Simulation summary

Formula & Space group & Method & Result \\
\hline
triclinic C16H13Cl5CoN4 & P-1, #2 & r2SCAN+rVV10 & ⟨q_Bader⟩(Co) 1.16 e; ⟨q_Bader⟩(C) 0.29 e; ⟨q_Bader⟩(N) -1.33 e; ⟨q_Bader⟩(H) 0.24 e; ⟨q_Bader⟩(Cl) -0.71 e \\
trigonal ordered Cs1.5Rb0.5KAs & P3m1, #156 & r2SCAN+rVV10 & ⟨q_Bader⟩(Cs) 0.60 e; ⟨q_Bader⟩(Rb) 0.68 e; ⟨q_Bader⟩(K) 0.70 e; ⟨q_Bader⟩(As) -1.94 e \\
monoclinic Sn7Al2Sr5 & C2/m, #12 & r2SCAN meta-GGA & ⟨q_Bader⟩(Sr) 1.36 e; ⟨q_Bader⟩(Al) 0.81 e; ⟨q_Bader⟩(Sn) -1.20 e \\
Mg8CuZn4 & I4/m & r2SCAN meta-GGA & ⟨q_Bader⟩(Mg) 0.73 e; ⟨q_Bader⟩(Cu) -0.28 e; ⟨q_Bader⟩(Zn) -1.38 e \\